Calculated properties

Crystal  Symmetry  Method  Result
FeV3Sb2P6O24  P1  HSE06  largest unsigned sphere-projected magnetic moment among iron sites 3.97 μB; largest unsigned sphere-projected magnetic moment among vanadium sites 1.56 μB; largest unsigned sphere-projected magnetic moment among oxygen sites 0.11 μB
SnZn2Rh5La2  P4/mbm  r2SCAN  first-neighbor distance r(Rh–Zn) 2.50 Å; first-neighbor distance r(La–Zn) 2.82 Å; first-neighbor distance r(Rh–Sn) 2.82 Å